Computed values

GGA-PBEsol gives Ru2Si (Pnma, no. 62) a volumetric mass density of 9.909 g/cm^3, a mean nearest-neighbor separation of 2.436 Å, a unit-cell edge length a of 5.234 Å, a b-axis lattice constant of 3.991 Å, a lattice parameter c of 7.388 Å and a mean distance between the ruthenium site and the 13 closest atoms of 2.689 Å. Measurements on Ru2Si (Pnma) find a density of 9.749 g/cm³ (X-ray).